First-principles data

Calculations on Cu2CdSiSe4 (010) (Pmn2_1) deposited on Sr4P2O (110) (I4/mmm) with r2SCAN+rVV10 with HSE06 band edges yield a band offset VBM(Cu2CdSiSe4) − VBM(Sr4P2O) of -1.45 eV and a band offset CBM(Cu2CdSiSe4) − CBM(Sr4P2O) of -1.78 eV.
With r2SCAN+rVV10, we obtain for Fm-3m La(100) on I-42d CuGaSe2(101) a shortest film–substrate distance of 2.62 Å and an interface dipole potential of -1.36 eV.
With HSE06 + spin-orbit coupling, we obtain for the junction between MgS and MgS1−xSex (x = 0.375), coherently strained to (001)-oriented Hg0.3125Mg0.6875S a band offset CBM(MgS0.625Se0.375) − CBM(MgS) of -0.0804 eV, a band offset VBM(MgS) − VBM(MgS0.625Se0.375) of -0.442 eV, a calculated bandgap of MgS of 4.44 eV and a calculated bandgap of MgS0.625Se0.375 of 3.92 eV.
Calculations on Ir (111) (Fm-3m) on a CdS (10-10) (P6_3mc) substrate with r2SCAN+rVV10 (remark: this method failed a lab check: work of separation) yield a work of separation of 1.61 J/m2.